crystal, space group, case, theory, remark, result
gas-phase dissociative ionization e⁻ + Me2SO → CH3SO⁺ + CH3 + 2 e⁻, -, parent molecule: dimethyl sulfoxide, ωB97M-V//ωB97X-D3(BJ), not checked against measurements, thermodynamic threshold energy at 0 K 11.19 eV
MgO, Fm-3m, "Ga on Mg's site, in its lowest form at each charge", DD-r²SCAN, not checked against measurements, (+1/-1) level relative to the valence band maximum 7.26 eV; ∂(ε(+1/-1) − E_VBM)/∂P 48 meV/GPa; rate of change with pressure of E_C − E_T for the (+1/-1) level 17 meV/GPa
dissociative attachment process e + MoO2ClBr → O⁻ + MoOClBr in the gas phase, -, -, B2GP-PLYP-D3(BJ)//ωB97X-D3(BJ), not checked against measurements, thermodynamic threshold energy at 0 K 5.03 eV
a-SiN:H with 20 at.% H (Si44N62H26 model), -, "one NO molecule, at the bottleneck in one periodic cell, closest contact 2.04 Å between O of the gas and H of the glass, opening centred 1.28 Å from the nearest atom of the undisturbed structure", transition-state theory on r²SCAN+rVV10, "not checked against measurements; the glass is a bond-switching model; the search can miss sites where the gas takes an electron or reacts; for the intact gas, which may also react with the glass; the gas reacts beyond the saddle; uncertain by an order of magnitude or more; a real film may be far more permeable", log10 of that cell's dilute-gas permeability in mol/(m s Pa) at 25 °C -60.2; log10 of that cell's dilute-gas permeability in mol/(m s Pa) at 200 °C -43.8; log10 of that cell's dilute-gas permeability in mol/(m s Pa) at 400 °C -35.4
process BeBr2(g) + e⁻ → BeBr(g) + Br⁺(g) + 2e⁻, -, -, PBE0-D3(BJ)//ωB97X-D3(BJ), not checked against measurements, thermodynamic threshold energy at 0 K 16.47 eV
amorphous In-Ga-Zn oxide (In:Ga:Zn = 2:1:1), -, "Zn atom (bonded to 4 O; to 5 O without the defect; 1.96 Å from the defect) at an O vacancy holding one H (charge +1; as H on metal; the missing O was bonded to 1 In, 1 Ga and 2 Zn; nearest metals In at 1.9 Å, Zn at 2.0 Å, Zn at 2.1 Å, Ga at 2.2 Å and Ga at 3.6 Å)", r2SCAN, "not checked against measurements; a learned potential made the glass; without the cell's charged background, about 0.2 eV higher per unit of positive charge; with the core hole its sign may differ", initial-state ΔBE(Zn 1s) vs. the Zn mean in the defect-free film 0.23 eV; change in the atom's initial-state Zn 1s binding energy on introducing the defect 0.52 eV
Ag, No. 225, "V_Ag-mediated Si_Ag diffusion, path: the lowest for long-range travel", RPBE, a rival form or path lies close; the same calculation in PBEsol missed its lab check, "activation volume for migration (positive when the barrier increases with pressure) 3.3 Å^3; dE_m/dε for in-plane biaxial strain, (111) plane (ε > 0 in tension, min. over orientations) -27 meV/%; dE_m/dε for in-plane biaxial strain, (111) plane (ε > 0 in tension, max. over orientations) -8 meV/%; lower limit over orientations of the slope of hopping barrier versus tensile strain, uniaxial loading along [100] -22 meV/%; highest change in migration barrier per unit tensile strain over all orientations, uniaxial stress along [100] 7 meV/%"
a free-standing (100) film of 6 cation layers cut from non-polar orthorhombic (Pbcn) ZrO2, -, "indexed on a 5.0 × 5.6 × 5.2 Å cell, with 2 H2O taken up on each face per 29 Å² cell", HSE06 on r²SCAN+rVV10 geometries, not checked against measurements; the Pbcn crystal isn't quite a minimum; sensitive to the arrangement of H; the k-mesh can miss a band edge, bulk-referenced electron affinity (average of the two surfaces) 0.70 eV
amorphous InGaZnO_x (In/Ga/Zn molar ratio 1/1/2), -, "Ga atom (neighbours O at 1.83, 1.85, 1.86 and 1.94 Å; nearest metal Zn at 2.87 Å; 4.58 Å from the defect) at an O vacancy (charge +1; the missing O was bonded to 1 In, 1 Ga and 2 Zn; nearest metals Zn at 1.8 Å, Ga at 1.9 Å, In at 2.2 Å, Zn at 2.4 Å and In at 3.4 Å)", HSE06 on r²SCAN geometries, a learned potential made the glass; it may ionize in a larger cell; this form is never the stable one in HSE06, s-projected atomic spin population (PAW sphere) 0.005 electrons; atomic p spin population (PAW sphere) 0.004 electrons; n_d↑ − n_d↓ in the atom's PAW sphere 0.000 electrons
the gas-phase ion-pair formation e⁻ + SnH2(CF3) → SnH(CF3)⁺ + H⁻ + e⁻, -, -, PBE0-D3(BJ)//ωB97X-D3(BJ), not checked against measurements, thermodynamic threshold energy at 0 K 10.14 eV
cyclo[CH2CH2CH2CHCH] adsorbed on N-terminated ε-TaN(10-11), -, -, r²SCAN+rVV10//rev-vdW-DF2, the same calculation in rev-vdW-DF2 missed its lab check, E_ad (negative = bound) -2.34 eV; energy of formation from CH4(g) and H2(g) 3.08 eV
TiAl3 intermetallic, No. 139, "H at a vacancy trap on the Ti sublattice, H coordinated by 1 Ti and 3 Al, vacancy formation energy included, H referenced to H2 gas and removed Ti to elemental Ti", RPBE on rescaled r²SCAN geometries, not checked against measurements; a site further from the vacancy may bind it more, solution energy without ZPE correction 2.75 eV; heat of solution with the ZPE correction calculated in r2SCAN 2.79 eV
"H-covered Si(001)-2×1, with one C atom just under the site", -, "reaction SiH2(g) + H* → SiH3* (insertion in a surface bond) at a surface Si atom, 2.36 nm² cell", ωB97M-V//r²SCAN+rVV10, not checked against measurements; a structure isn't fully relaxed, energy of the product relative to the separated reactants -2.64 eV
D022 Al3V, I4/mmm, r2SCAN structure, PBEsol + Boltzmann transport with a constant mean free path, not checked against measurements, "[ρ(B) − ρ(0)]/ρ(0) (orbital, B ⊥ J, mean of three axes, Bλ = 100 T nm) 2.5 %; [ρ(B) − ρ(0)]/ρ(0) (orbital, B ⊥ J, mean of three axes, Bλ = 1000 T nm) 80 %; orbital contribution to the longitudinal magnetoresistance at Bλ = 100 T nm, averaged over x, y and z 0.63 %; orbital contribution to the longitudinal magnetoresistance at Bλ = 1000 T nm, averaged over x, y and z 9.3 %"
diamond cubic Si, No. 227, "substitutional indium neighboring lithium at an interstitial site, charge 0, atom: Li with 9 Si at 2.49 to 2.77 Å and 1 In at 2.50 Å, part of the defect", r²SCAN ΔSCF, "such values missed their lab check, which had only other elements; one k-point can split like atoms by about 0.3 eV", Li 1s BE shift referenced to the Li_i defect with charge +1 -0.47 eV; Li 1s initial-state CLS vs. Li_i (q = +1) -0.48 eV; final-state contribution to the Li 1s core-level shift relative to interstitial Li in charge state +1 0.01 eV
H2O adsorbed on an amorphous Si3N4 surface carrying 4.3 F and 4.3 NH per nm², -, "non-dissociative adsorption, θ = 0.86 nm⁻²", r²SCAN+rVV10, "one small patch, and a learned potential made the glass; the surface is metastable, as it has a lower form; at best metastable, as a reacted form is lower in r2SCAN+rVV10", Bader net charge on the adsorbed molecule or its fragments 0.00 e; adsorbate-induced shift of the vacuum level 0.15 eV
"free-standing Hf0.5Zr0.5O2 slab (parent phase: monoclinic P21/c, orientation: (111), cation layers: 5)", -, "interleaved Hf and Zr planes, each face modified by 2 replacement(s) of one O with 2 F per 49 Å² cell", one-shot HSE06 on r²SCAN+rVV10 orbitals and geometries, not checked against measurements; the k-mesh can miss a band edge, ionization energy of the surface with the higher vacuum level 9.26 eV; E_vac − E_VBM at the surface with the lower E_vac 9.21 eV; higher-vacuum-level-side electron affinity 3.65 eV; E_EA on the low-vacuum-level side of the slab 3.60 eV; theoretical band gap (counting any surface states) 5.61 eV
2-atom Ni cluster on the Ta(110) surface, -, "most stable cluster geometry obtained, surface reaction not included", RPBE, the same calculation in r2SCAN+rVV10 missed its lab check, energy released per atom when isolated adatoms aggregate into the cluster (positive if exothermic) 0.01 eV; detachment energy of one atom to an isolated adatom 0.02 eV; energy per atom relative to the bulk metal -0.42 eV; E_b/n relative to isolated gas-phase atoms (positive = bound) 4.55 eV
amorphous InGaZnO_x (In/Ga/Zn molar ratio 3/1/1), -, "In atom (bonded to 5 O; 3.15 Å from the defect) at an O vacancy holding two H (charge 0; as two H on metals; the missing O was bonded to 3 In and 1 Ga; nearest metals Ga at 1.8 Å, In at 2.3 Å, In at 2.7 Å, In at 2.7 Å and In at 3.4 Å)", r2SCAN, "such values missed their lab check, which had only other elements; a learned potential made the glass", quadrupole coupling constant C_Q of ¹¹⁵In -190 MHz; quadrupole asymmetry parameter η 0.32
gaseous TeH(SMe)⁺, -, "doublet, cation of: hydrido(methanethiolato)tellurium", ωB97X-D3(BJ), -, Hirshfeld charge q(Te) 0.56 e; q_Hirshfeld(terminal H on central Te) 0.08 e; Hirshfeld charge on the methanethiolato ligand 0.37 e; Hirshfeld spin population on the Te atom 0.59; Hirshfeld spin density on the terminal H of the central Te atom 0.01; Hirshfeld spin population on the methanethiolato ligand 0.40
"Ga/Ta co-substituted Pca2₁ Hf0.5Zr0.5O2 (Ga on 12.5% of cation sites, Ta on 12.5% of cation sites)", -, "no applied stress, random alloy modelled by one Hf12Zr12Ga4Ta4O64 SQS, single-domain, axis convention: 1 the longest axis, 3 parallel to P on the fluorite-referenced branch", r2SCAN, not checked against measurements; the polar phase is strongly distorted; functionals disagree widely, "d33,f with in-plane substrate clamping, along c -9.46 pm/V"
ZrO2 (polar orthorhombic Pca2₁) doped with Ba on 6.25% of the cation sublattice and charge-balanced by vacancies on 3.12% of O sites, -, "(111)-oriented film, ε = -2% (biaxial), one Zr30Ba2O62 special quasirandom structure, monodomain, x1 along the long cell axis, x3 along P referenced to fluorite", r²SCAN+rVV10, not checked against measurements, elastic modulus C44 85 GPa; elastic modulus C55 80 GPa; elastic modulus C66 102 GPa
amorphous InGaZnO4, -, "O atom (bonded to 1 In and 2 Ga; 3.39 Å from the defect) at an O vacancy holding two H (charge +2; as one H on metal and a hydroxyl; the missing O was bonded to 3 In and 1 Zn; nearest metals Zn at 1.7 Å, In at 2.2 Å, In at 2.3 Å, In at 2.5 Å and Zn at 3.0 Å)", r2SCAN, "not checked against measurements; a learned potential made the glass; without the cell's charged background, about 0.2 eV higher per unit of positive charge; with the core hole its sign may differ", initial-state ΔBE(O 1s) vs. the O mean in the defect-free film -0.23 eV; change in the atom's initial-state O 1s binding energy on introducing the defect 0.05 eV
Al(Me-amd)(C2H5)* → Al(C2H5)* + Me-amd* on Al/Co-terminated CoAl(110), -, "Me-amd: N,N'-dimethylacetamidinate", harmonic transition-state theory on optB88-vdW//rev-vdW-DF2, the same calculation in rev-vdW-DF2 missed its lab check on barriers, "log10 of the forward rate constant in s⁻¹ at 200 °C 9.3; log10 of the forward rate constant in s⁻¹ at 300 °C 9.7; log10 of the forward rate constant in s⁻¹ at 400 °C 10.0; log10(k_rev/s⁻¹) at 300 °C, per site at unit coverages 9.4"
amorphous InGaZnO_x (In/Ga/Zn molar ratio 4/2/3), -, "O atom (bonded to 1 In and 3 Zn at 1.99 to 2.04 Å), sample 4, generated by quenching, no defect introduced", LAK on r²SCAN geometries, such values missed their lab check; a learned potential made the glass, C_Q (e²qQ/h) of ¹⁷O -3.57 MHz
"monoclinic Hf0.5Zr0.5O2, space group P21/c, doped with yttrium (6.25% of cation sites) and containing 1.56% compensating oxygen vacancies", -, "coherent with the (111) plane of the polar phase at +2% biaxial strain, in its own most stable orientation, one SQS supercell (Hf15Zr15Y2O63)", r²SCAN+rVV10, -, average Bader charge of Y 2.24 e; average Bader charge of Hf 2.71 e; average Bader charge of Zr 2.67 e; average Bader charge of O -1.35 e
monoclinic HfO2, No. 14, "titanium on the hafnium site, charge -2, spin 1, about C1 symmetry, nucleus: O with 3 Hf at 2.09 to 2.18 Å and 1 Ti at 2.29 Å, 2.29 Å from the atom with the most spin", DD-PBE0 on HSE06 geometries, -, ¹⁷O A_iso 1.68 MHz; anisotropic ¹⁷O hyperfine coupling constant b (A∥ = a + 2b) 0.49 MHz; ¹⁷O quadrupolar coupling constant C_Q -0.58 MHz; atomic spin population (Voronoi partitioning) 0.029 electrons
gas-phase DEA pathway of Cu(NH2)2 with Cu(NH2)⁻ as the ionic fragment and NH2 as the neutral fragment, -, -, r²SCAN-D4//ωB97X-D3(BJ), not checked against measurements; the double hybrid and the other functionals disagree, thermodynamic threshold energy at 0 K 2.27 eV
am-In2O3, -, "O atom (bonded to 4 In; 3.53 Å from the defect) at interstitial H (charge -1; as H on metal; nearest metals In at 1.9 Å, In at 2.0 Å, In at 2.9 Å, In at 3.0 Å and In at 3.2 Å)", r2SCAN, "not checked against measurements; a learned potential made the glass; usually not the lowest form at this charge; without the cell's charged background, about 0.2 eV higher per unit of positive charge; with the core hole its sign may differ", initial-state ΔBE(O 1s) vs. the O mean in the defect-free film -0.30 eV; change in the atom's initial-state O 1s binding energy on introducing the defect -0.09 eV
N_O in amorphous In-Ga-Zn-O (In:Ga:Zn = 3:1:2), -, -, HSE06 (relaxed in HSE06), "a learned potential made the glass; not checked against measurements, and a related check on crystals missed; the sites that gave a value needn't be typical", "O vacancy filling energy standard deviation across sites (½N2 as the source, initial charge 0, final charge -1, Fermi energy at the CBM) 0.35 eV; O vacancy filling energy standard deviation across sites (½N2 as the source, initial charge +2, final charge -1, Fermi energy at the CBM) 0.98 eV"
aqueous reaction HF + H16GeSi9 (SMILES [SiH2]1[SiH]2[SiH2][SiH]3[SiH2][SiH]1[SiH2][GeH]([SiH2]2)[SiH2]3) → H17FGeSi9 (SMILES [F][GeH]1[SiH2][SiH]2[SiH2][SiH]([SiH3])[SiH2][SiH]([SiH2]2)[SiH2]1), -, "purely implicit solvation in pure water, undissociated molecules at 1 M", r²SCAN-D4/SMD//B3LYP-D4, checked against only a few measurements; the continuum hydrates HF too weakly, Δ_rG(25 °C) 9.6 kJ/mol
Ga-Zn-O in the amorphous phase (Ga:Zn at. ratio 2:1), -, "Ga atom (neighbours O at 1.82, 1.90 and 1.91 Å; H at 1.58 Å; nearest metal Ga at 3.23 Å; 1.58 Å from the defect) at an O vacancy holding two H (charge 0; as two H on metals; the missing O was bonded to 3 Ga; nearest metals Ga at 1.9 Å, Ga at 2.0 Å, Ga at 2.4 Å, Ga at 3.3 Å and Ga at 3.4 Å)", r²SCAN ΔSCF, not checked against measurements; a learned potential made the glass, ΔE_B(Ga 2p) with respect to the pristine-film Ga average 0.35 eV